1. Ni1 Si4 Zr3 (space group Pm): AM05 electronic DOS in a window of about ±0.2 eV centered on the Fermi energy 0.521 states/eV per atom
2. Ni1 Sn3 Te4 (space group R3m), same cell size and shape as Pt3NiTe4: rev-vdW-DF2 electronic DOS in a window of about ±0.2 eV centered on the Fermi energy 0.443 states/eV per atom